DFT results

At the harmonic transition-state theory on optB88-vdW//rev-vdW-DF2 level, Al(C2H5)2* + CuI* → Al(C2H5)2I* + Cu* over the Al/Cu-terminated (101) face of theta-CuAl2 (remark: the same calculation in rev-vdW-DF2 missed its lab check on barriers; a bond is so stretched that an adsorbate may be little more than its pieces) shows a log10(k_rev/s⁻¹) at 300 °C, per site at unit coverages of 9.3.
According to harmonic transition-state theory on r2SCAN+rVV10//rev-vdW-DF2, the reaction RhCp(CO)2* → Rh(CO)2* + (Cp)* on Rh(111) (remark: the same calculation in rev-vdW-DF2 missed its lab check on barriers; a ligand is bound by another atom than usual; it probably has a faster way to split; DFT didn't follow the whole path; the slab's lower magnetic state isn't used) has a log10(k_rev/s⁻¹) at 300 °C, per site at unit coverages of 0.9.
According to harmonic transition-state theory on rev-vdW-DF2, the reaction Si2H6* → 2 SiH3* on Si-terminated tetragonal WSi2(112) precovered with 14.5 Si per nm² (lateral cell area: 1.24 nm²) (remark: this method missed its lab check on clean surfaces' barriers; the surface itself rearranges; the layer rearranges into a lower form than its reference; the search may have missed a lower arrangement of the layer) has a log10(k_rev/s⁻¹) at 300 °C, per site at unit coverages of -11.1.
At the harmonic transition-state theory on r2SCAN+rVV10//rev-vdW-DF2 level, the elementary step AlI2* + NiCl2* → AlClI2* + NiCl* on Al-terminated NiAl(100) (remark: the same calculation in rev-vdW-DF2 missed its lab check on barriers; a lower minimum than the products' lies just after the saddle) shows a log10(k_rev/s⁻¹) at 300 °C, per site at unit coverages of 9.4.
At the harmonic transition-state theory on r2SCAN+rVV10//rev-vdW-DF2 level, the reaction Ni(CH2CHCH2)(Cp)* + O* → Ni(CH2CHCH2)* + cyclo[CH(O)CHCHCHCH]* on Ni(111) (remark: the same calculation in rev-vdW-DF2 missed its lab check on barriers; its magnetic state may differ from rev-vdW-DF2's; the path may rise further; only an estimate, as no saddle converged) shows a log10(k_rev/s⁻¹) at 300 °C, per site at unit coverages of 7.0.
At the harmonic transition-state theory on optB88-vdW//rev-vdW-DF2 level, the reaction SiH2Cl2* → SiH2Cl* + Cl* on Si-terminated MnP-type RhSi(011) (axes b < a < c) precovered with 12.6 Si per nm² (1.58 nm² cell) (remark: the same calculation in rev-vdW-DF2 missed its lab check on clean surfaces' barriers; the surface itself rearranges; the search may have missed a lower arrangement of the layer) shows a log10(k_rev/s⁻¹) at 300 °C, per site at unit coverages of 0.1.
According to harmonic transition-state theory on r2SCAN+rVV10//rev-vdW-DF2, the reaction Ru(chd)(CO)3* → Ru(cyclo[CH2CHCHCHCHCH])(CO)3* + H* on Al/Ru-terminated RuAl(110) (chd: 1,3-cyclohexadiene) (remark: the same calculation in rev-vdW-DF2 missed its lab check on barriers; a ligand is bound by another atom than usual; the barrier may be far too high, as the path may not begin at the reactant's lowest pose; the slab's lower magnetic state isn't used) has a log10(k_rev/s⁻¹) at 300 °C, per site at unit coverages of -7.0.
At the harmonic transition-state theory on r2SCAN+rVV10//rev-vdW-DF2 level, Hf(NH3)I* dissociation to Hf(NH3)* + I* on the HfN(100) surface exposing both Hf and N (remark: the same calculation in rev-vdW-DF2 missed its lab check on barriers; a lower minimum than the products' lies just after the saddle) shows a log10(k_rev/s⁻¹) at 300 °C, per site at unit coverages of 13.1.
According to harmonic transition-state theory on RPBE//rev-vdW-DF2, N2O* → NO* + N* on Cp-precovered Mo(110) (2.3 Cp/nm²) (lateral cell area: 1.75 nm²) has a log10(k_rev/s⁻¹) at 300 °C, per site at unit coverages of -6.5 and a log10 of the reactive uptake coefficient at 300 °C, excluding site blocking by the layer of 0.0.
At the harmonic transition-state theory on rev-vdW-DF2 level, the reaction Ir(Cp)* + O* → Ir(cyclo[CCHCHCHCH])* + OH* on Ir(100) (remark: this method missed its lab check on barriers; an adsorbate's ring lies on the surface, and has nearly left its metal) shows a log10(k_rev/s⁻¹) at 300 °C, per site at unit coverages of 2.6.
According to harmonic transition-state theory on RPBE//rev-vdW-DF2, Al(CH3)3* → Al(CH3)2* + CH3* on Cp-precovered (3.0 nm⁻²) Al/Sc-terminated Al3Sc(111) (lateral cell area: 2.03 nm²) (remark: the surface itself rearranges; may include a further rebuilding of the surface) has a log10(k_rev/s⁻¹) at 300 °C, per site at unit coverages of 1.8 and a log10 of the reactive uptake coefficient at 300 °C, excluding site blocking by the layer of -22.4.
At the harmonic transition-state theory on RPBE//rev-vdW-DF2 level, the reaction Ru(chd)(CO)2* → Ru(chd)(CO)* + CO* on Ru(10-11) (chd: 1,3-cyclohexadiene) (remark: an adsorbate's ring lies on the surface, and has nearly left its metal; no saddle was found on the path) shows a log10(k_rev/s⁻¹) at 300 °C, per site at unit coverages of 9.5.
According to harmonic transition-state theory on rev-vdW-DF2, the reaction SiH2I2* → SiHI2* + H* on Si-terminated IrSi(011) (axes b < a < c) precovered with 8.9 Cl per nm² (lateral cell area: 1.57 nm²) (remark: this method missed its lab check on clean surfaces' barriers; only an estimate, as no saddle converged) has a log10(k_rev/s⁻¹) at 300 °C, per site at unit coverages of -5.2 and a log10 of the reactive uptake coefficient at 300 °C, excluding site blocking by the layer of -9.3.
At the harmonic transition-state theory on optB88-vdW//rev-vdW-DF2 level, the reaction Ir(EtCp)(cod)* → Ir(cyclo[C(CHCH3)CHCHCHCH])(cod)* + H* on Al/Ir-terminated IrAl(110) (cod: 1,5-cyclooctadiene) (remark: the same calculation in rev-vdW-DF2 missed its lab check on barriers; an adsorbate's ring lies on the surface, and has nearly left its metal) shows a log10(k_rev/s⁻¹) at 300 °C, per site at unit coverages of -5.5.
At the harmonic transition-state theory on optB88-vdW//rev-vdW-DF2 level, Ta–Br bond cleavage in TaBr* on Si-terminated TaSi2(10-12) precovered to 3.9 Cl per nm² (lateral cell area: 1.53 nm²) (remark: the same calculation in rev-vdW-DF2 missed its lab check on clean surfaces' barriers; an adsorbed state may be short-lived; only an estimate, as no saddle converged) shows a log10(k_rev/s⁻¹) at 300 °C, per site at unit coverages of 7.5.
At the harmonic transition-state theory on optB88-vdW//rev-vdW-DF2 level, the reaction [CH3][N]1[SiH]2[N]([CH3])[C]12[CH3]* → cyclo[C(CH3)(NCH3)N(CH3)SiH]* on Ni/Si-terminated NiSi(010) (axes b < a < c) (remark: the same calculation in rev-vdW-DF2 missed its lab check on barriers; it probably has a faster way to split; further bonds break past the saddle) shows a decadic logarithm of the backward rate coefficient in s⁻¹ at 300 °C of 13.1 and a common logarithm of the reaction probability per molecule striking the surface from the gas at 300 °C of 0.0.
At the harmonic transition-state theory on r2SCAN+rVV10//rev-vdW-DF2 level, the reaction SiH2Cl2* → SiH2Cl* + Cl* on Ni-terminated δ-Ni2Si(100) (axes b < a < c) precovered with 22.9 Ni per nm² (1.05 nm² cell) (remark: the same calculation in rev-vdW-DF2 missed its lab check on clean surfaces' barriers; may include the slab's own magnetism; the path may rise further; only an estimate, as no saddle converged; further bonds break past the saddle) shows a log10(k_rev/s⁻¹) at 300 °C, per site at unit coverages of -8.9 and a common logarithm of the reaction probability per molecule striking the surface from the gas at 300 °C of 0.0.
According to harmonic transition-state theory on r2SCAN+rVV10//rev-vdW-DF2, the reaction SiH4* → SiH3* + H* on Si-terminated CoSi2(111) precovered with 6.3 CH2CHCH2 per nm² (lateral cell area: 1.12 nm²) (remark: the same calculation in rev-vdW-DF2 missed its lab check on clean surfaces' barriers; the surface itself rearranges; the layer rearranges into a higher form than its reference, and a lower one may exist; the barrier may be too high, as the path starts above the reactants' lowest state; the search may have missed a lower arrangement of the layer; the barrier may be too low, as DFT didn't follow the whole path) has a log10(k_rev/s⁻¹) at 300 °C, per site at unit coverages of -4.7.
At the harmonic transition-state theory on r2SCAN+rVV10//rev-vdW-DF2 level, the Si2H6* + F* → SiH3SiH2* + HF* step on Si-terminated MoSi2(112) (tetragonal phase) at 14.5 nm⁻² F precoverage (lateral cell area: 1.24 nm²) (remark: the same calculation in rev-vdW-DF2 missed its lab check on clean surfaces' barriers; the surface itself rearranges; an adsorbed state may be short-lived; the layer rearranges into a higher form than its reference, and a lower one may exist; the layer has a lower arrangement that the search missed; the barrier may be too high, as the path starts above the reactants' lowest state; may include a further rebuilding of the surface) shows a log10(k_rev/s⁻¹) at 300 °C, per site at unit coverages of 1.9.
At the harmonic transition-state theory on r2SCAN+rVV10//rev-vdW-DF2 level, the reaction Al(C2H5)3* + NiCl2* → Al(C2H5)3Cl* + NiCl* on Al-terminated Ni2Al3(10-11) (remark: the same calculation in rev-vdW-DF2 missed its lab check on barriers; a reactant or product has no intact minimum; further bonds break past the saddle) shows a log10(k_rev/s⁻¹) at 300 °C, per site at unit coverages of 6.6.
At the harmonic transition-state theory on optB88-vdW//rev-vdW-DF2 level, the reaction Ta((CH3)3CN)* → Ta* + (CH3)3CN* on Al-terminated Al3Ta(110) precovered with 17.2 Al per nm² (lateral cell area: 1.4 nm²) (remark: the same calculation in rev-vdW-DF2 missed its lab check on clean surfaces' barriers; the surface itself rearranges; an adsorbed state may be short-lived; the barrier may be far too high, as the path may not begin at the reactant's lowest pose; a lower path, on which other bonds change too, may exist; only an estimate, as no saddle converged) shows a log10(k_rev/s⁻¹) at 300 °C, per site at unit coverages of -5.3.
At the harmonic transition-state theory on r2SCAN+rVV10//rev-vdW-DF2 level, the elementary reaction SiH2I2* → SiHI2* + H* on the Si-terminated (111) surface of C54-phase TiSi2 at a preadsorbed I coverage of 5.9 nm⁻² (lateral cell area: 1.36 nm²) (remark: the same calculation in rev-vdW-DF2 missed its lab check on clean surfaces' barriers; the surface itself rearranges; the layer rearranges into a higher form than its reference, and a lower one may exist; the layer has a lower arrangement that the search missed; only an estimate, as no saddle converged) shows a log10(k_rev/s⁻¹) at 300 °C, per site at unit coverages of 2.6.
According to harmonic transition-state theory on RPBE//rev-vdW-DF2, the reaction Cu(CH3)* + H* → Cu* + CH4* on Al/Cu-terminated η2-CuAl(001) (axes b < c < a) has a log10(k_rev/s⁻¹) at 300 °C, per site at unit coverages of 2.1.
At the harmonic transition-state theory on RPBE//rev-vdW-DF2 level, the reaction NH* → H* + N* on Al/Co-terminated CoAl(110) precovered with 14.3 Al per nm² (0.91 nm² cell) (remark: the surface itself rearranges) shows a log10(k_rev/s⁻¹) at 300 °C, per site at unit coverages of -2.6.
According to harmonic transition-state theory on r2SCAN+rVV10//rev-vdW-DF2, the reaction Co(tmeda)Cl2* + B* → Co(tmeda)Cl* + BCl* on Co(0001) (tmeda: tetramethylethylenediamine) (remark: the same calculation in rev-vdW-DF2 missed its lab check on barriers; a pose with a barely broken bond is lower; its magnetic state may differ from rev-vdW-DF2's; the path may not begin at the reactant's pose; only an estimate, as no saddle converged; further bonds break past the saddle) has a log10(k_rev/s⁻¹) at 300 °C, per site at unit coverages of 1.4.
At the harmonic transition-state theory on RPBE//rev-vdW-DF2 level, Si3H8(ad) → SiH3SiHSiH3(ad) + H(ad) on Co/Si-terminated CoSi(100) precovered with 13.7 × 10¹⁴ Si atoms/cm² (lateral cell area: 1.17 nm²) shows a log10(k_rev/s⁻¹) at 300 °C, per site at unit coverages of -3.3 and a common logarithm of the reaction probability per molecule striking the surface from the gas at 300 °C of -11.5.
At the harmonic transition-state theory on optB88-vdW//rev-vdW-DF2 level, MoI4* decomposition to MoI3* + I* over Mo/N-terminated β-Mo2N(001) (remark: the same calculation in rev-vdW-DF2 missed its lab check on barriers; the program warned about an electronic state; it probably has a faster way to split; no saddle, as the path falls straight to the products; a reactant or product has no intact minimum; further bonds break past the saddle) shows a log10(k_rev/s⁻¹) at 300 °C, per site at unit coverages of 10.9.
At the harmonic transition-state theory on rev-vdW-DF2 level, the reaction SiH2I2* → SiH2I* + I* on Si-terminated NbSi2(10-12) precovered with 3.9 N(CH3)2 per nm² (lateral cell area: 1.53 nm²) (remark: this method missed its lab check on clean surfaces' barriers; the layer rearranges into a higher form than its reference, and a lower one may exist; only an estimate, as no saddle converged) shows a log10(k_rev/s⁻¹) at 300 °C, per site at unit coverages of -3.7.
At the harmonic transition-state theory on rev-vdW-DF2 level, the decomposition of adsorbed SiF2I2 to adsorbed SiFI2 and adsorbed F on silicon-terminated HfSi(210) (indexed with b < c < a) (remark: this method missed its lab check on barriers; it probably has a faster way to split) shows a log10(k_rev/s⁻¹) at 300 °C, per site at unit coverages of -2.2 and a common logarithm of the reaction probability per molecule striking the surface from the gas at 300 °C of 0.0.